Computed values

formula  theory  remark  electron barrier [eV]  hole barrier [eV]
Cu (111)/triclinic HfZrO₄ (110) [baddeleyite (110)] Schottky contact, coincidence cell 4  r²SCAN+rVV10 with HSE06 band edges  this method failed a lab check: a barrier's change between two metals on one substrate  1.92  3.45